Simulation summary

With DFT (r2SCAN), we obtain for a sheet of ZrSnSe₄ a work function of 5.98 eV.
Calculations on a sheet of TiZrTaSe₆ (lattice fixed to that of HfZrTaSe₆) with DFT (PBE) yield a work function of 5.09 eV.
Calculations on a sheet of NbSnS₄ with BLYP yield a work function of 5.50 eV.
With DFT (PBEsol), we obtain for a sheet of NbO2 a work function of 7.08 eV.
With DFT (LDA), we obtain for a sheet of CrNbS4 a work function of 5.90 eV.
Calculations on a sheet of iron monosulfide (uniaxial strain εyy = +1.5%, y in-plane and ⊥ shortest lattice vector) with DFT (PBEsol) yield a work function of 4.88 eV.
With DFT (PBEsol), we obtain for a sheet of WTe2 a work function of 4.49 eV.
Calculations on a sheet of PdV2S4Se2 (on the lattice of PdTa2S4Se2) with DFT (PBE) yield a work function of 5.67 eV.
Calculations on a sheet of MoSnS2Se2 with rev-vdW-DF2 yield a work function of 5.50 eV.
With DFT (PBE), we obtain for a sheet of NbWS₄ a work function of 5.91 eV.
Calculations on a sheet of MoReS2Se2 (+1% biaxial strain in its plane) with DFT (PBE) (remark: doubtful) yield a work function of 4.72 eV.
Calculations on a sheet of TaPtS₃Se with DFT (PBEsol) (remark: doubtful) yield a work function of 4.98 eV.
Calculations on a sheet of TaSnTe₄ with DFT (r2SCAN) yield a work function of 5.00 eV.
With DFT (PBE), we obtain for a sheet of VPtS2Se2 a work function of 5.32 eV.
Calculations on a sheet of Sn₄Se₃S₃Te₂ with DFT (LDA) (remark: doubtful) yield a work function of 5.62 eV.
With BLYP, we obtain for a sheet of SrHfTe₆ (biaxial in-plane strain ε = +4%) (remark: doubtful) a work function of 5.48 eV.